crystal & system & method & remark & result \\
\hline
Si$_2$H$_6$* → 2 SiH$_3$* on Cl-precovered Mo(110) (8.9 Cl/nm²) & 1.12 nm² surface supercell & harmonic transition-state theory on optB88-vdW//rev-vdW-DF2 & the same calculation in rev-vdW-DF2 missed its lab check on clean surfaces' barriers; the layer rearranges into a higher form than its reference, and a lower one may exist; only an estimate, as no saddle converged & log10 of the reverse rate coefficient in s⁻¹ per surface site at 300 °C, for unit coverages of the reacting species 6.9; log10 of the reactive sticking probability at 300 °C, assuming no blocking by the layer -16.3 \\
reaction MoH2(Cp)* → MoH(Cp)* + H* on Si-terminated tetragonal MoSi2(112) & - & harmonic transition-state theory on optB88-vdW//rev-vdW-DF2 & the same calculation in rev-vdW-DF2 missed its lab check on barriers & log10 of the reverse rate coefficient in s⁻¹ per surface site at 300 °C, for unit coverages of the reacting species 4.1 \\